DFT results

[DFT (r2SCAN)] Y2NiGa (space group P4/mmm, no. 123): EFG tensor eigenvalue Vzz for Y = -0.22 ×10²¹ V/m², Y quadrupolar asymmetry parameter ηQ = 0.00, EFG tensor eigenvalue Vzz for Ni = 0.30 ×10²¹ V/m², Ni quadrupolar asymmetry parameter ηQ = 0.00, Ni quadrupolar coupling constant CQ (absolute value) = 1.18 MHz, highest ν_NQR(Ni) = 0.590 MHz
[DFT (r2SCAN)] HfPd2Zn (space group I4/mmm, no. 139): EFG tensor eigenvalue Vzz for Hf = -0.21 ×10²¹ V/m², Hf quadrupolar asymmetry parameter ηQ = 0.00, Hf quadrupolar coupling constant CQ (absolute value) = 16.7 MHz, highest ν_NQR(Hf) = 3.58 MHz, EFG tensor eigenvalue Vzz for Pd = -4.37 ×10²¹ V/m², Pd quadrupolar asymmetry parameter ηQ = 0.00